| formula | case | functional | shortest H-Ir distance [Å] | Bader charge of the H solute [e] | expansion normal to the boundary, relative to the clean one [Å] |
|---|---|---|---|---|---|
| fcc Ir Σ3(112)[1-10] symmetric tilt GB with H solute | interstitial, 1.38 solute atoms per nm² | r2SCAN | 1.76 | -0.09 | 0.03 |